First-principles data

Q: What does r2SCAN+rVV10 give for a gain peak (mostly the antisymmetric N-C stretch of CH3 bonded to N) in the infrared difference spectrum (after less before, reacting groups only, field normal to the surface, 20 cm-1 line width) of the step O-SiMe3* + Sn(NMe2)4 → O-Sn(NMe2)3* + SiMe3(NMe2) (earlier: SiMe3(NMe2) binds at O-H and loses NMe2 as HNMe2) on hydroxylated (101) face of α-cristobalite SiO2 with 4.9 OH nm⁻² present as single silanols (computational cell 1.6 nm² in area) (remark: such values missed their lab check in r2SCAN+rVV10; the product may have lower forms)?
A: The harmonic wavenumber is 1184 cm-1.

Task: estimate the r2SCAN meta-GGA result for Al on In's site next to Si on In's site in bixbyite In2O3 in Ia-3 (charge +1, C1 symmetry, local vibrational mode: the 6th highest of 8 found about its light atoms, mainly a stretch of O-Al) (remark: its lab check passed, but had no case like this; the structure may be metastable in r2SCAN; the defect has a further local mode, which wasn't calculated; may lie within the host's longitudinal optical band).
Answer: harmonic wavenumber 649 cm-1

Task: estimate the r2SCAN+rVV10 result for the band of the wag of CH2 bonded to C and two Ru (the lower in wavenumber of 2 such; one mode per cell) at the reacting site after the step Et* → CH2=CH2* + H* (earlier: Et is adsorbed alone) on bare Ru(0001) surface (computational cell 1.0 nm² in area) (remark: such values missed their lab check in r2SCAN+rVV10; the product may have lower forms).
Answer: harmonic wavenumber 1052 cm-1 and harmonic wavenumber with D in place of H 759 cm-1

Q: What does PBEsol at r2SCAN's lattice give for a Mg atom occupying a Ga lattice site next to a Mn atom occupying a Ga lattice site (MgGa–MnGa) in gallium(III) nitride (charge -1, Cs symmetry, local vibrational mode: the 3rd highest of 4, in a phonon gap) (remark: its lab check passed, but had no case like this)?
A: The harmonic wavenumber is 352 cm-1.

Task: estimate the RPBE at r2SCAN's lattice result for an In atom occupying a Zn lattice site next to a N atom occupying a Se lattice site (InZn–NSe) in zinc(II) selenide (charge 0, C3v symmetry, local vibrational mode: the 2nd highest of 2, 2-fold degenerate).
Answer: harmonic wavenumber (64-site cell, one k-point) 510 cm-1

Task: estimate the PBEsol at r2SCAN's lattice result for a Si atom occupying an Y lattice site next to an O interstitial (Si_Y–O_i) in bixbyite yttria (charge -1, C1 symmetry, local vibrational mode: the highest of 5 found about its light atoms, mainly a stretch of Si-O) (remark: its lab check passed, but had no case like this).
Answer: harmonic wavenumber 904 cm-1

Q: What does PBEsol at r2SCAN's lattice give for N on O's site next to N on O's site in monoclinic ZrO2 in P21/c (charge +1, at a 3-fold site of O, C1 symmetry, local vibrational mode: the only one, mainly a stretch of N-N) (remark: its lab check passed, but had no case like this)?
A: The harmonic wavenumber is 1168 cm-1.

Q: What does r2SCAN+rVV10 give for the band of the rock of NH2 bonded to Si (one mode per cell) at the reacting site after the step N-HfCl3* + N2H4 → N-HfCl2(NHNH2)* + HCl (earlier: HfCl4 binds at N-H and loses Cl as HCl) on β-Si3N4(0001) with 6.0 NH2/nm² and 6.0 NH/nm² (computational cell 1.5 nm² in area) (remark: such values missed their lab check in r2SCAN+rVV10; the product may have lower forms; less sure, as it couples to atoms that were held)?
A: The harmonic wavenumber is 850 cm-1 and the harmonic wavenumber with D in place of H is 699 cm-1.

Task: estimate the RPBE result for a P atom occupying a S lattice site next to a Mo vacancy (PS–VMo) in 2H-molybdenum disulphide in P6_3/mmc (2H polytype, at the measured lattice, charge -3, C1 but nearly Cs symmetry, local vibrational mode: the 2nd highest of 2, in a phonon gap) (remark: its lab check passed, but had no case like this; the structure may be metastable in r2SCAN).
Answer: harmonic wavenumber 261 cm-1

Task: estimate the DFT (PBEsol) result for the band of the Al-F stretch of F bonded to Al and Mo (mixed with the Mo-F stretch of F bonded to Mo; the higher in wavenumber of 2 such; one mode per cell) at the reacting site after the step MoF6 → MoF5* + F* on bare Al(111) surface (computational cell 1.1 nm² in area) (remark: such values missed their lab check in r2SCAN+rVV10; the product may have lower forms).
Answer: harmonic wavenumber 559 cm-1

Task: estimate the r2SCAN+rVV10 result for the band of the Rh-O stretch of O bonded to C and Rh (one mode per cell) at the reacting site after the step CoCp(CO)2 → Co(C5H5)(CO)* + CO* on bare Rh(111) surface (computational cell 1.0 nm² in area) (remark: such values missed their lab check in r2SCAN+rVV10; the product may have lower forms).
Answer: harmonic wavenumber 303 cm-1 and harmonic wavenumber with D in place of H 302 cm-1

Q: What does DFT (PBEsol) give for the band of the symmetric Ge-Si stretch of SiH2 bonded to two Ge (one mode per cell) at the reacting site before the step SiH2* → SiH* + H* (bridging neighbouring atoms of two dimers in one row (Ge and Ge)) on (001)-oriented silicon (2×1 surface, bare apart from the active site) (computational cell 2.4 nm² in area) (remark: less sure, as it couples to atoms that were held)?
A: The harmonic wavenumber is 309 cm-1.

Task: estimate the PBEsol at r2SCAN's lattice result for a N atom occupying an O lattice site next to a Zn interstitial (N_O–Zn_i) in zinc(II) oxide (charge +1, C1 symmetry, local vibrational mode: the 3rd highest of 3 found about its light atoms, mostly of atoms other than the defect's N, in a phonon gap) (remark: its lab check passed, but had no case like this).
Answer: harmonic wavenumber 277 cm-1

Task: estimate the rev-vdW-DF2 result for the band of the rock of CH2 bonded to C and N (mixed with the rock of CH3 bonded to C; N-C stretch of CH3 bonded to N; the higher in wavenumber of 2 such; one mode per cell) at the reacting site after the step Hf(NEtMe)4 → Hf(NEtMe)3* + NEtMe* on clean p(2×2)-reconstructed Ge(100) surface with asymmetric dimers (computational cell 1.3 nm² in area) (remark: the product may have lower forms).
Answer: harmonic wavenumber 1124 cm-1

Q: What does r2SCAN+rVV10 give for a loss peak (mostly the O-H stretch of weakly hydrogen-bonded OH bonded to two Hf; the higher in wavenumber of 2 such) in the infrared difference spectrum (after less before, reacting groups only, field normal to the surface, 20 cm-1 line width) of the step O-H* + O-HfCl3* → (O)2HfCl2* + HCl (earlier: HfCl4 binds at O-H and loses Cl as HCl) on amorphous HfO2 with 6.7 OH per nm² (1.2 nm² cell) (remark: such values missed their lab check in r2SCAN+rVV10; one small patch, and a learned potential made the glass; the product may have lower forms)?
A: The harmonic wavenumber is 3750 cm-1.

Task: estimate the r2SCAN meta-GGA result for a Mg atom occupying a Si lattice site (MgSi) in 4H-silicon carbide in P6_3mc (4H polytype, charge -1, nearly C3v symmetry, local vibrational mode: the 2nd highest of 4, mostly of atoms other than the defect's Mg, in a phonon gap) (remark: its lab check passed, but had no case like this).
Answer: harmonic wavenumber 704 cm-1, harmonic wavenumber (96-site cell, one k-point) 694 cm-1, harmonic wavenumber (²⁶Mg in place of ²⁴Mg at the defect's Mg) 702 cm-1 and harmonic wavenumber (¹³C in place of ¹²C at a C 2.07 Å from the defect's Mg) 689 cm-1

Q: What does r2SCAN+rVV10 give for the band of the antisymmetric La-O stretch of O bonded to three La (one mode per cell) on fluorinated hexagonal La2O3(0001), with 15.0 F per nm² (computational cell 1.2 nm² in area) (remark: such values missed their lab check in r2SCAN+rVV10; one of several forms of this termination)?
A: The harmonic wavenumber is 483 cm-1.

Q: What does r2SCAN+rVV10 give for the band of the O-H stretch of weakly hydrogen-bonded OH bonded to Ga and W (one mode per cell) at the reacting site before the step O-WF5* + H2O → O-WF4(OH)* + HF (earlier: WF6 binds at O-H and loses F as HF) on amorphous InGaZnO4 with 6.9 OH per nm² (1.2 nm² cell) (remark: such values missed their lab check in r2SCAN+rVV10; one small patch, and a learned potential made the glass)?
A: The harmonic wavenumber is 3647 cm-1 and the harmonic wavenumber with D in place of H is 2656 cm-1.

Task: estimate the r2SCAN meta-GGA result for a P atom occupying a Se lattice site next to a Re atom occupying a W lattice site (PSe–ReW) in 2H-tungsten diselenide in P6_3/mmc (2H polytype, at the measured lattice, charge 0, Cs symmetry, local vibrational mode: the 3rd highest of 3).
Answer: harmonic wavenumber 336 cm-1

Task: estimate the PBEsol at r2SCAN's lattice result for P on Si's site next to interstitial H in ZrSiO4 in I41/amd (charge -2, C1 symmetry, local vibrational mode: the 2nd highest of 2, a bend or wag of H across its bond to P) (remark: the structure may be metastable in r2SCAN).
Answer: harmonic wavenumber 1410 cm-1

Task: estimate the DFT (PBEsol) result for the band of the bend of CH bonded to two C and Cu (mixed with the bend of CH bonded to two C; the 3rd highest in wavenumber of 8 such; 2 modes per cell) at the reacting site after the step RuCp2 → Ru(C5H5)* + C5H5* on bare Cu(111) surface (computational cell 0.9 nm² in area) (remark: such values missed their lab check in r2SCAN+rVV10; the product may have lower forms).
Answer: harmonic wavenumber (intensity-weighted mean) 1016 cm-1

Q: What does r2SCAN+rVV10 give for the band of the antisymmetric Hf-Cl stretch of Cl bonded to Hf (one mode per cell) at the reacting site after the step HfCl4 → HfCl3* + Cl* on bare monoclinic WO3(001) (1.1 nm² cell) (remark: such values missed their lab check in r2SCAN+rVV10; the product may have lower forms)?
A: The harmonic wavenumber is 400 cm-1.

Q: What does r2SCAN meta-GGA give for a N atom occupying an O lattice site next to a Sc atom occupying a Hf lattice site (NO–ScHf) in ordered Hf0.5Zr0.5O2 in Pc (polar orthorhombic phase, Hf and Zr in alternate (001) planes, charge +1, at a 3-fold site of O, C1 symmetry, local vibrational mode: the only one, mainly a stretch of O-N) (remark: its lab check passed, but had no case like this)?
A: The harmonic wavenumber is 958 cm-1, the harmonic wavenumber (¹⁵N in place of ¹⁴N at the defect's N) is 941 cm-1 and the harmonic wavenumber (¹⁸O in place of ¹⁶O at an O 1.40 Å from the defect's N) is 934 cm-1.

Task: estimate the r2SCAN meta-GGA result for B on Mg's site next to B on Mg's site in MgO in Fm-3m (charge -1, C2v symmetry, local vibrational mode: the 2nd highest of 5, shared by the defect's B and B) (remark: its lab check passed, but had no case like this).
Answer: harmonic wavenumber 977 cm-1 and harmonic wavenumber (¹⁰B in place of ¹¹B at both of the defect's B) 1009 cm-1

Q: What does rev-vdW-DF2 give for the band of the rock of CH3 bonded to Al (mixed with the Al-C stretch of CH3 bonded to Al; the higher in wavenumber of 2 such; one mode per cell) at the reacting site after the step AlMe2(OiPr) → AlMe(OiPr)* + Me* on bare Mo(110) surface (computational cell 1.1 nm² in area) (remark: such values missed their lab check in r2SCAN+rVV10; the product may have lower forms)?
A: The harmonic wavenumber is 656 cm-1.

Q: What does r2SCAN meta-GGA give for Li on Be's site next to interstitial H in wurtzite BeO in P63mc (charge 0, Cs symmetry, local vibrational mode: the only one, mainly a stretch of O-H) (remark: rough, as the stretch pulls hard on its neighbours)?
A: The harmonic wavenumber is 3753 cm-1, the harmonic wavenumber (D in place of the defect's H) is 2726 cm-1 and the harmonic wavenumber (¹⁸O in place of ¹⁶O at an O 0.96 Å from the defect's H) is 3742 cm-1.

Q: What does rev-vdW-DF2 give for the band of the C-C stretch of CH bonded to two C (mixed with the antisymmetric deformation of CH3 bonded to C; bend of CH bonded to two C; the lower in wavenumber of 2 such; one mode per cell) at the reacting site after the step O-H* + Hf(MeCp)2Me(OMe) → O-Hf(MeCp)2(OMe)* + CH4 on surface-hydroxylated α-Al2O3(0001) with bridge-bonded OH at an areal density of 15.3 nm⁻² (computational cell 1.4 nm² in area) (remark: such values missed their lab check in r2SCAN+rVV10; the product may have lower forms)?
A: The harmonic wavenumber is 1414 cm-1.

Task: estimate the rev-vdW-DF2 result for the band of the Si-Cl stretch of Cl bonded to Ir and Si (mixed with the bend of IrH bonded to 9 Ir and Si; symmetric Ir-Si stretch of SiH bonded to Cl and two Ir; the lower in wavenumber of 2 such; one mode per cell) at the reacting site before the step SiH2Cl* → SiH2* + Cl* (earlier: SiH2Cl2 dissociates at its bond to Cl) on bare Ir(111) (1.0 nm² cell) (remark: such values missed their lab check in r2SCAN+rVV10; one H had left the Si atom beforehand, which the equation doesn't show).
Answer: harmonic wavenumber 373 cm-1

Task: estimate the rev-vdW-DF2 result for the band of the O-H stretch of hydrogen-bonded OH bonded to three Ti (the lower in wavenumber of 2 such; one mode per cell) at the reacting site after the step O-H* + MoO2Cl2 → O-MoO2Cl* + HCl on O-capped TiN(111), 1 ML O at next-layer N sites, H on one O in three (computational cell 0.9 nm² in area) (remark: such values missed their lab check in r2SCAN+rVV10; an idealized termination; the product may have lower forms).
Answer: harmonic wavenumber 3294 cm-1

Q: What does HSE06 at r2SCAN's lattice give for an As vacancy next to an interstitial H atom (V_As–H_i) in gallium(III) arsenide (charge +2, C3v symmetry, local vibrational mode: the highest of 2, mainly a stretch of Ga-H)?
A: The harmonic wavenumber (64-site cell, one k-point) is 1624 cm-1.

Q: What does DFT (PBEsol) give for the band of the torsion of CH3 bonded to N (mixed with the motion of the slab's own bonds; 5 modes per cell) at the reacting site after the step Hf(NMe2)4 → Hf(NMe2)3* + NMe2* on bare AlN(10-10) surface (computational cell 0.9 nm² in area) (remark: the product may have lower forms; less sure, as it couples to atoms that were held)?
A: The harmonic wavenumber (intensity-weighted mean) is 312 cm-1.